Simulation summary

[rev-vdW-DF2] MnPSe3 (space group C2/m, monoclinic), 2D sheet, 2 layers thick: mean density of states in a window of roughly ±0.2 eV centred on E_F = 0.411 states/eV per atom, spin polarisation of the electronic states near the Fermi level = 50.82 %, largest on-site spin moment = 4.022 Bohr magnetons
[PBE+D3(BJ)] HfVS4 (space group P2/m, monoclinic): net magnetization = 0.2 μB per atom
[r2SCAN meta-GGA] TiO2-II (space group Pbcn), (010) surface, 11.2 Å film: ionization potential (IP) = 7.4 eV; vs experiment: TiO2 (phase not stated): ionisation energy 7.3 eV
[DFT (PBE)] TiSi5C6 (space group P3m1, trigonal), Sc replacing Ti (ScTi), sublattice concentration 1/4: calculated widest DOS gap near the Fermi level E_F = 1.109 eV, calculated electronic gap between occupied and empty levels = 0.000 eV
[DFT (PBEsol)] YSc4Al3N8 (space group Pm): mean nearest-neighbour (NN) distance of aluminum for a coordination number of 6 = 2.141 Å
[HSE06 hybrid DFT] WS2, vanadium replacing W in a sheet, 14.3% V-doped, at an in-plane biaxial strain of +0.5% (remark: doubtful): ionization potential (IP) = 6.0 eV
[MACE-MPA-0 (machine-learned potential)] Ni3Cd2Sn2 (space group C2/m, monoclinic): bulk modulus B = 82 GPa
[r2SCAN meta-GGA] La2ThIr3Cd3 (space group Amm2): formation energy per atom = -0.6 eV/atom